Computed values

formula  system  theory  ionization potential [eV]
VNa$_{2}$KO$_{4}$  (100) surface slab, approximately 14 Å thick, indexed in the ordered unit cell, with S on the outermost O sites  HSE12  7.3